DFT results

Q: What does DFT (r2SCAN) give for As on Ge's site next to C on Ge's site in diamond-cubic Ge (Fd-3m) (at the measured lattice, charge -1, C3v symmetry) (remark: the cell may be too small; may depend on the cell's size and k-points)?
A: The interatomic distance d_C–Ge from the defect C, averaged over 3 adjacent Ge atoms is 1.959 angstrom and the net spin magnetic moment is 0 Bohr magnetons.